Calculated properties

ZrMoWN<sub>3</sub> (Cmc2<sub>1</sub>) / PET-MAD-S 1.6 (machine-learned potential) / volume: 10.8 Å³ per atom
TaNb2C3 (P-3m1) / PET-OMAD-S (machine-learned potential) / volume: 11.0 Å³ per atom